Calculated properties

Calculations on chalcopyrite AgAlTe2 (gap: HSE06, wavelength: 589, thickness: 500) with PBE with spin-orbit coupling, by independent particles and with the shift to HSE06's gap yield a high-frequency dielectric constant in the independent-particle approximation with spin-orbit coupling of 7.82.